Q: What does HSE06 give for In,Ta-codoped polar orthorhombic Hf₀.₅Zr₀.₅O₂ (Pca2₁) with 12.5% In and 12.5% Ta on the cation sites (no applied stress, one SQS realization with cell contents Hf₁₂Zr₁₂In₄Ta₄O₆₄)?
A: The tr(ε^S)/3 (static, relative) is 23.8, the ε_a at fixed strain (static, long axis) is 20.1, the constant-strain static dielectric constant, b-axis component is 26.0 and the ε_33^S (static, polar axis c) is 25.1.

Q: What does PBEsol give for the tetragonal P42/nmc phase of Hf₀.₅Zr₀.₅O₂ with Y on 6.25% of the cation sublattice, 1.56% of O sites vacant for charge compensation and a further 3.12% vacant without compensation (no applied stress, one SQS realization with cell contents Hf₁₅Zr₁₅Y₂O₆₁) (remark: the same calculation in r2SCAN+rVV10 missed its lab check)?
A: The tr(ε^S)/3 (static, relative) is 41.9, the minimum principal static dielectric constant (clamped, constant strain) is 23.0, the intermediate principal value of the clamped static dielectric tensor is 50.6 and the largest principal static ε_r at constant strain is 52.0.